crystal & symmetry & case & theory & remark & result \\
\hline
copper & #225 & interstitial helium at an intrinsic stacking fault on the (111) plane & r²SCAN & - & Q_Bader(He), lowest-energy fault site -0.11 e; nearest-neighbor distance of He at the most stable fault site 1.779 angstrom; Bader charge on He in the bulk-like region far from the fault -0.11 e; nearest-neighbor distance of He far from the fault 1.813 angstrom; relaxation volume far from the fault 10.8 Å^3 \\
glassy HfSiO4 & - & one He atom, at rest in the deepest energy well of a single cell, centered 2.76 Å from the closest atom of the undisturbed matrix, with a closest contact of 2.76 Å between He and O & r2SCAN+rVV10 & a learned potential made the glass & Bader effective charge of helium -0.01 e; max. glass-atom displacement 0.02 angstrom; E_strain (glass) 0.00 eV \\
ruthenium aluminide & #221 & He at a vacancy trap on the Al sublattice, He coordinated by 7 Al and 7 Ru, one Ru displaced from its lattice site onto the Al sublattice & r²SCAN & - & q_Bader(He) -0.12 e; volume of the He atom's Bader basin 5.5 Å^3 \\
silicon & #227 & cleavage fracture along a (111) sheet of He_i defects, 1.95 He atoms/nm² (1 per 4 primitive in-plane cells), charge-neutral supercell, cleavage plane between atomic layers 2.36 Å apart, He in the crystal prior to cleavage & r²SCAN & - & q_Bader(He) -0.09 e; minimum He-Si distance 2.396 angstrom; sheet-normal dilatation 0.04 angstrom \\
Si46N32C26H28 model of a-SiCN:H at 21 at% H & - & one He atom, saddle point at one cell's bottleneck, ring of 6 Si + 4 C + 2 N, center 1.35 Å from the closest atom of the pristine glass, closest contact d(He–H) = 1.80 Å & r2SCAN+rVV10 & the glass is a bond-switching model & Bader effective charge of helium -0.05 e; max. glass-atom displacement 0.48 angstrom; E_strain (glass) 0.29 eV \\
porous low-k organosilicate glass (SiCOH) with two methyl groups per three Si atoms (simulated as Si27C18O45H54) & - & one He atom, at rest in the deepest energy well of a single cell, centered 2.78 Å from the closest atom of the undisturbed matrix, with a closest contact of 2.80 Å between He and H & r2SCAN+rVV10 & the glass is a bond-switching model & Bader effective charge of helium 0.00 e; max. glass-atom displacement 0.04 angstrom; E_strain (glass) 0.00 eV \\
TiN & Fm-3m & interstitial He, most stable site, He next to 4 N and 4 Ti & r²SCAN & - & q_Bader(He) -0.11 e; volume of the He atom's Bader basin 3.1 Å^3 \\
sp²-bonded amorphous BN & - & one He atom, at rest in the deepest energy well of a single cell, centered 3.08 Å from the closest atom of the undisturbed matrix, with a closest contact of 3.08 Å between He and B & r2SCAN+rVV10 & the glass is a bond-switching model & Bader effective charge of helium -0.01 e; max. glass-atom displacement 0.00 angstrom; E_strain (glass) 0.00 eV \\
glassy HfO2 & - & one He atom, TS geometry, diffusion bottleneck of a single cell, ring with 5 Hf and 5 O, center 0.93 Å from the nearest atom of the guest-free host, shortest contact d(He–Hf) = 1.95 Å & r2SCAN+rVV10 & a learned potential made the glass; bonds of the glass change & Bader effective charge of helium -0.02 e; max. glass-atom displacement 1.38 angstrom; E_strain (glass) 0.55 eV \\
organosilica glass (SiCOH) with equimolar CH3 and Si (model composition Si22C22O33H66) & - & one He atom, at rest in the deepest energy well of a single cell, centered 2.59 Å from the closest atom of the undisturbed matrix, with a closest contact of 2.62 Å between He and H & r2SCAN+rVV10 & the glass is a bond-switching model & Bader effective charge of helium -0.01 e; max. glass-atom displacement 0.07 angstrom; E_strain (glass) 0.00 eV \\
amorphous InGaZnO4 & - & one He atom, at one cell's bottleneck, in a ring of 1 Ga, 1 In, 2 Zn and 4 O atoms, centred 1.58 Å from the nearest atom of the undisturbed glass, closest contact He to Zn 1.85 Å, at the transition state & r2SCAN+rVV10 & a learned potential made the glass & Bader effective charge of helium -0.03 e; max. glass-atom displacement 0.31 angstrom; E_strain (glass) 0.48 eV \\
Ge & Fd-3m & interstitial He at the coherent twin boundary on (111), charge 0 & r2SCAN (VASP) & - & Q_Bader(He), lowest-energy fault site -0.1 e; closest helium–germanium contact at the energetically preferred site inside the fault 2.666 angstrom; Bader charge on He in the bulk-like region far from the fault -0.1 e; smallest helium–germanium separation well away from the fault 2.507 angstrom; relaxation volume far from the fault 4.2 Å^3 \\
hydrogenated amorphous silicon nitride (a-SiN:H, 20 at.% H, Si44N62H26 supercell) & - & one He atom, in the transition state at the diffusion bottleneck of one model cell, within a ring of 6 silicon and 6 nitrogen atoms, centred 1.3 Å from the nearest atom of the undistorted glass, with a closest contact of 1.67 Å between He and H & r2SCAN+rVV10 & the glass is a bond-switching model & Bader effective charge of helium -0.05 e; max. glass-atom displacement 0.41 angstrom; E_strain (glass) 0.23 eV \\
amorphous SiO2 & - & one He atom, at one cell's bottleneck, in a ring of 9 Si and 9 O atoms, centred 2.24 Å from the nearest atom of the undisturbed glass, closest contact He to O 2.34 Å, at the transition state & r2SCAN+rVV10 & a learned potential made the glass & Bader effective charge of helium -0.02 e; max. glass-atom displacement 0.10 angstrom; E_strain (glass) 0.03 eV \\
amorphous Si28B6P4O75 (BPSG, 3 B : 2 P : 14 Si) & - & one He atom, at one cell's bottleneck, in a ring of 5 Si, 1 B, 1 P and 7 O atoms, centred 2.23 Å from the nearest atom of the undisturbed glass, closest contact He to B 2.41 Å, at the transition state & r2SCAN+rVV10 & the glass is a bond-switching model & Bader effective charge of helium -0.01 e; max. glass-atom displacement 0.20 angstrom; E_strain (glass) 0.04 eV \\